{"formula": "α-cristobalite SiO2(101) surface with 4.9 single silanol groups per nm²", "case": "band of the skeletal bend at Mo bonded to three N and O (mixed with the Mo-N stretch of N bonded to C and Mo; skeletal bend at C bonded to three C and N; the higher in wavenumber of 2 such; one mode per cell) at the reacting site after the step O-H* + Mo(NtBu)2(NMe2)2 → O-Mo(NtBu)2(NMe2)* + HNMe2, A_cell = 1.6 nm²", "xc": "rev-vdW-DF2", "remark": "such values missed their lab check in r2SCAN+rVV10; the product may have lower forms", "harm. freq. [cm-1]": 624}
{"formula": "a-InGaZnO4 (6.9 OH/nm²)", "case": "band of the O-H stretch of OH bonded to Ga (one mode per cell) at the reacting site before the step O-H* + MoO2Cl2 → O-MoO2Cl* + HCl, A_cell = 1.2 nm²", "xc": "PBEsol", "remark": "such values missed their lab check in r2SCAN+rVV10; one small patch, and a learned potential made the glass", "harm. freq. [cm-1]": 3717}
{"formula": "ferroelectric orthorhombic hafnia", "case": "complex formed by a carbon-for-oxygen substitution and a silicon-for-hafnium substitution (CO–SiHf), charge +4, at a 4-fold site of O, C1 symmetry, local vibrational mode: the 5th highest of 5", "xc": "r²SCAN", "remark": "its lab check passed, but had no case like this; may lie within the host's longitudinal optical band", "harm. freq. [cm-1]": 813, "harmonic LVM frequency (defect carbon as ¹³C instead of ¹²C) [cm-1]": 809, "harmonic wavenumber for ²⁸Si → ³⁰Si isotopic substitution at the Si atom of the defect [cm-1]": 812, "harmonic LVM frequency with one ¹⁶O located 1.68 Å from the defect Si replaced by ¹⁸O [cm-1]": 797}
{"formula": "bare Ru(0001)", "case": "band of the in-plane vibration of H bonded to three Ru (mixed with the bend of NH bonded to three Ru; 2 modes per cell) at the reacting site after the step NH2* → NH* + H* (earlier: NH2 is adsorbed alone), 1.0 nm² cell", "xc": "r2SCAN+rVV10", "remark": "such values missed their lab check in r2SCAN+rVV10; the product may have lower forms", "harmonic band position averaged over modes with intensities as weights [cm-1]": 732, "harmonic frequency ω of the deuterated analog (D for H) [cm-1]": 517}
{"formula": "otherwise H-covered Si(111)", "case": "band of the Si-H stretch of SiH3 bonded to Si (one mode per cell) at the reacting site after the step Si2H6(g) → Si2H5* + H* (at two neighbouring top atoms (bare Si and bare Si)), 1.2 nm² cell", "xc": "PBEsol", "remark": "the product may have lower forms", "harm. freq. [cm-1]": 2151}
{"formula": "β-Si3N4(0001) (NH2: 6.0 nm⁻², NH: 6.0 nm⁻²)", "case": "band of the wag of NH2 bonded to Si (mixed with the bend of NH bonded to two Si; one mode per cell) at the reacting site after the step Ru(dmbd)(CO)3 → Ru(dmbd)(CO)2* + CO (dmbd = 2,3-dimethylbutadiene), A_cell = 1.5 nm²", "xc": "r2SCAN+rVV10", "remark": "such values missed their lab check in r2SCAN+rVV10; the product may have lower forms; less sure, as it couples to atoms that were held", "harm. freq. [cm-1]": 716}
{"formula": "α-aluminum oxide", "case": "complex formed by a carbon-for-aluminum substitution and a gallium-for-aluminum substitution (CAl–GaAl), charge +3, C1 symmetry, local vibrational mode: the 3rd highest of 3, mostly of atoms other than the defect's C", "xc": "HSE06 at r2SCAN's lattice", "remark": "its lab check passed, but had no case like this", "harm. freq. [cm-1]": 1079}
{"formula": "GaAs (gallium arsenide)", "case": "lithium-for-gallium substitution (LiGa), charge -2, Td symmetry, local vibrational mode: the only one, 3-fold degenerate", "xc": "PBEsol at r2SCAN's lattice", "harmonic vibrational frequency (64-site supercell, single k-point) [cm-1]": 449}
{"formula": "pristine Mo(110)", "case": "band of the rock of CH3 bonded to three Mo (mixed with the symmetric Mo-C stretch of CH3 bonded to three Mo; the lower in wavenumber of 2 such; one mode per cell) at the reacting site before the step Me* → CH2* + H* (earlier: Me is adsorbed alone), A_cell = 1.1 nm²", "xc": "PBEsol", "remark": "such values missed their lab check in r2SCAN+rVV10", "harm. freq. [cm-1]": 460}
{"formula": "cubic diamond (carbon)", "case": "complex formed by substitutional aluminum and substitutional boron (AlC–BC), charge +1, nearly C3v symmetry, local vibrational mode: the 2nd highest of 2", "xc": "PBEsol at r2SCAN's lattice", "harm. freq. [cm-1]": 1345}
{"formula": "GaN (gallium nitride)", "case": "complex formed by a phosphorus-for-nitrogen substitution and interstitial gallium (P(N)–Ga(i)), charge +3, Cs symmetry, local vibrational mode: the 2nd highest of 3, in a phonon gap", "xc": "HSE06 at r2SCAN's lattice", "remark": "its lab check passed, but had no case like this", "harm. freq. [cm-1]": 437}